compound  space group  system  functional  remark  result  observed
Mn3Fe  Pmmm  (100) surface  DFT-r2SCAN  -  surface energy 1.79 J m-2  -
monoclinic P₃SbSn₂Zn₂  C2  -  r2SCAN+rVV10  -  mean atomic volume 24.3 A^3/atom  -
Al3VO6  Pna21  -  DFT-r2SCAN  -  compression modulus 199 GPa  -
trigonal Bi₂Ca₇I₆Te  P3̄1m  -  DFT-HSE06  -  net magnetic moment μ 0.00 μB/atom  -
triclinic Bi₃Ga₅O₁₂  P1  -  DFT-r2SCAN  -  theoretical density 7.38 g/cc; formation energy with respect to competing phases 12 meV/atom; cohesive energy (E_coh) 4.55 eV per atom  -
orthorhombic Ca₂O₄Ti  Pbca  -  DFT-r2SCAN  -  compression modulus 148 GPa  -
Sm12ScPd11AgSn11  Amm2  -  DFT-r2SCAN  -  ΔHf -0.92 eV per atom  -
hexagonal AuHf₂ (0001) surface  P6₃/mmc  -  DFT-r2SCAN  -  electron work function 3.89 eV  -
tetragonal CeN₂Sm  I4₁/amd  -  DFT-r2SCAN  -  ΔHf -1.73 eV per atom  -
CsPd2Rh2O8  P42/m  (301) surface  DFT-r2SCAN  -  electron work function 4.68 eV  -
monoclinic C₁₂Hf₂₃MgN₁₂ (001) surface  Pm  -  DFT-r2SCAN  -  surface energy 1.70 J m-2  -
Li5Al3Se6Br2  I-43m  -  r2SCAN+rVV10  with most of the surface rearranged  area-weighted mean surface energy from the Wulff construction 0.60 J m-2; proportion of the equilibrium particle surface occupied by the dominant facet type 45 %; flatness of the Wulff construction 1; elongation of the crystal's equilibrium form 1; particle sphericity from the Wulff construction 0.94; energy of formation of a 5 nm nanocrystal -1.252 eV per atom  -
GaSn3I5Cl4  P-3  -  HSE06+D3  -  net magnetic moment μ 0.00 μB/atom  -
orthorhombic NiZn  Cmcm  -  DFT-r2SCAN  -  net magnetic moment μ 0.00 μB/atom  -
rhombohedral Al₄F₁₅Rh (112̄0) surface  R32  -  DFT-r2SCAN  may be polar  surface energy 1.14 J m-2  -
monoclinic Br₃Cd₂Cl₇Tl₆  Cm  -  r2SCAN+rVV10  -  mean atomic volume 29.4 A^3/atom  -
BaCaO2  Pnma  -  r2SCAN+rVV10  -  ΔHf -3.00 eV per atom  -
La2O2(CO3)  C2/c  -  DFT-HSE06  -  computed Eg^dir 5.48 eV  -
cubic AgLa₄Ni (331) surface  F4̄3m  without spin polarization  DFT-r2SCAN  -  surface energy 0.86 J m-2  -
LiMn11Ge11O33(CO3)  P1  -  DFT-HSE06  -  theoretical density 4.52 g/cc; formation energy with respect to competing phases 37 meV/atom  -
rhombohedral Ac₂GaO₆Sc  R3̄  -  DFT-HSE06  -  computed E_gap 6.09 eV  -
orthorhombic CuKS₂SeTh (010) surface  Cmcm  -  DFT-r2SCAN  -  surface energy 0.27 J m-2  -
anti-K2NiF4-type As₂Ca₄O (101) surface  -  -  DFT-r2SCAN  -  surface energy 0.82 J m-2  -
Mg4Ti15ReN20  P2/m  neutral N vacancy, N-rich  DFT-r2SCAN  -  ΔEf 0.25 eV  -
trigonal IrPtRh  P3̄m1  -  DFT-r2SCAN  -  net magnetic moment μ 0.00 μB/atom  -
Cs4B5C25  Amm2  (100) surface  DFT-r2SCAN  -  adsorption energy of intact H₂ (r²SCAN) -0.13 eV  -
tetragonal Ge₂LaNi₂  I4/mmm  -  DFT-r2SCAN  -  theoretical density 7.70 g/cc; formation energy with respect to competing phases -26 meV/atom; cohesive energy (E_coh) 4.90 eV per atom; DOS at the Fermi level 0.79 per eV per atom  -
tetragonal Fe₂Si₂Zr  I4/mmm  -  DFT-r2SCAN  -  G-modulus 82 GPa; modulus of elasticity 210 GPa  -
La3Si2  R-3  -  DFT-r2SCAN  -  compression modulus 47 GPa  -
orthorhombic AsCaMn₂N  Cmcm  -  DFT-r2SCAN  -  mean atomic volume 15.9 A^3/atom  -
cubic MnNi₄Pr  F4̄3m  -  DFT-r2SCAN  4f levels left out  computed E_gap 0.00 eV  -
trigonal bismuth selenide iodide  P321  -  rev-vdW-DF2  -  ΔHf -0.41 eV per atom  BiSeI (Pnma): formation enthalpy -27.2 kcal/mol (vapour pressure measurement)